Formula; Case; Method; As–In distance for the bond formed in the reaction, in the product [Å]; H–As distance for the bond formed in the reaction, in the product [Å]
bare InAs(110) surface; "reaction AsH3(g) → AsH2* + H* (dissociative adsorption; AsH2 goes to the In atom and H to the As atom) at two bonded surface atoms (bare In and bare As), A = 1.57 nm² per surface cell"; r²SCAN+rVV10; 2.62; 1.51